Formula, Space group, Method, Result
monoclinic Ca5PbSe6, #12, r2SCAN+rVV10, cell volume per atom 26.4 Å3/atom
rhombohedral Al3La2Mn, #166, r2SCAN, abs(CQ) for Mn 3.25 MHz; highest nuclear quadrupole resonance frequency of manganese 0.974 MHz; principal component of the electric field gradient at the aluminum site -1.47 ×10²¹ V/m²; Al quadrupolar asymmetry parameter ηQ 0.99; abs(CQ) for Al 5.23 MHz; highest nuclear quadrupole resonance frequency of aluminum 1.39 MHz